Within GGA-PBEsol, tetragonal PbSn4Te5 (I4/mmm) (+3% [100] uniaxial strain) is found to have a computed band gap E_g of 0.00 eV.
Within HSE, rhombohedral BiAlO3 (R3c) is found to have a computed band gap E_g of 4.09 eV.
Within revPBE, cubic AuGaAl (F-43m) is found to have a computed band gap E_g of 0.00 eV.
Within HSE06@PBE, pyrochlore La2Sn2O7 is found to have a computed band gap E_g of 4.41 eV. Experiment gives it an optical gap of 3.93 eV (cubic, hydrothermal powder, 13 nm crystallites, from absorption edge, UV-vis diffuse reflectance).
A 2D sheet of NiCl2 was studied in PW91+U, where its computed band gap E_g equals 3.18 eV.
Within rSCAN, monoclinic ordered Mg0.25Zn0.75S0.25Se0.5Te0.25 (Pm) is found to have a computed band gap E_g of 1.04 eV.
Within GGA-PBEsol, TaMo5N6 (C2/m) is found to have a computed band gap E_g of 0.00 eV.
Within HSE03, trigonal ordered Mg0.5Zn0.5Te (P3m1) ((0001)-plane biaxial strain: -0.8%) is found to have a computed band gap E_g of 2.08 eV.
Within GLLB-SC, tetragonal ordered Sn0.5Ge0.5O2 (I41/a) is found to have a computed band gap E_g of 3.24 eV.
Within HSE, Au2P3 (C2/m) (remark: doubtful: the gap is so narrow that the bands may be crossed or inverted) is found to have a computed band gap E_g of 0.10 eV.
Within HSE03, orthorhombic Y2InN3 (Immm) is found to have a computed band gap E_g of 2.09 eV.
Ru3AuAlB7 (Pm) (-1% biaxial strain in the (001) plane) was studied in GGA-PBEsol, where its computed band gap E_g equals 0.00 eV.